DFT results

When H at an interstitial site in a-InGaZnO4 (q = -1, hydroxyl with O–Zn = 2.07 Å and O–In = 2.30 Å, next O at 1.97 Å from H) is calculated with r²SCAN (remark: a learned potential made the glass; this method's wavenumbers just missed their lab check), the harmonic O-H stretching frequency is 3587 cm⁻¹, the O-H bond length is 0.971 Å and the Bader net charge on hydrogen is 0.55 e.